Computed values

compound, space group, theory, mean atomic volume [A^3/atom]
WPtAg, "P4/nmm, No. 129", DFT (r2SCAN), 16
TaW2, "Cmme, No. 67", EAM (force field), 16